Computed values

gas-phase ligand exchange Pt(CH3)2(cod) + SiH3N(CH3)2 → Pt(N(CH3)2)(CH3)(cod) + SiH3CH3, cod: 1,5-cyclooctadiene / PW6B95-D3(BJ)//ωB97X-D3(BJ) (remark: not checked against measurements) / molar reaction enthalpy Δ_rH at T = 298 K 45.1 kJ mol⁻¹
gas-phase addition MoO2Br2 + SiCl(CH3)3 → MoO(Si(CH3)3(O))Br2Cl / PBE0-D3(BJ)//ωB97X-D3(BJ) (remark: not checked against measurements) / molar reaction enthalpy Δ_rH at T = 298 K -33.1 kJ mol⁻¹
protonolysis reaction RuH(O)F₃(g) + H₂(g) → RuH₂(O)F₂(g) + HF(g) / r2SCAN-D4//ωB97X-D3(BJ) (remark: the same calculation in ωB97M-V missed its lab check on transition metals' reaction enthalpies; a species has a lower, rearranged form) / molar reaction enthalpy Δ_rH at T = 298 K -19.4 kJ mol⁻¹
the gas-phase ligand exchange InHCl2 + SiH4 → InH2Cl + SiH3Cl / PBE0-D3(BJ)//ωB97X-D3(BJ) (remark: not checked against measurements) / molar reaction enthalpy Δ_rH at T = 298 K 20.4 kJ mol⁻¹